First-principles data

MACE-MPA-0 (machine-learned potential) run on cubic BaCd3O4 (Pm-3m) (remark: doubtful: the cell and its end members may not have kept one structure) finished: E_mix (ref. BaO and CdO, both Fm-3m) = 168.1 meV atom⁻¹